Q: What does DFT (LDA) give for a (0001) slab of Sn₂Mo (space group #180) (9.9 Å slab)?
A: The E_vac − EF is 4.61 eV.

Task: estimate the DFT-PBE result for a (100) slab of NbTiSr₂O₆ (space group #87) (8.5 Å slab).
Answer: surface energy σ 1.13 J/m²

Q: What does WC give for SnSi3 (space group P3m1)?
A: The E_form is 0.14 eV atom⁻¹.

Q: What does DFT-r2SCAN give for a (112̄0) slab of Ga₅P₂As₃ (space group #160) (3.9 Å slab)?
A: The ionization potential (IP) is 5.61 eV.

Q: What does r2SCAN+rVV10 give for an ultrathin sheet of PbGeO₂ (space group #7) (N = 2 layers)?
A: The ionization potential (IP) is 4.75 eV.

Task: estimate the AM05 result for InAl₂B₃Sb₃As₃ (space group #8) (remark: doubtful: it includes the strain energy of another functional's geometry).
Answer: mixing enthalpy with respect to Cm Al₂InB₃Sb₆ and Cm Al₂InB₃As₆ 79.50 meV per atom

Q: What does DFT-r2SCAN give for a (112̄0) slab of GeSiCSn (space group #156) (7.4 Å slab)?
A: The CBM depth below vacuum is 4.25 eV.

Q: What does WC+SOC give for an ultrathin sheet of Sn₂TiZrSe₈ (space group #10) (N = 2 layers)?
A: The DOS near EF (about ±0.2 eV) is 0.248 states/eV per atom.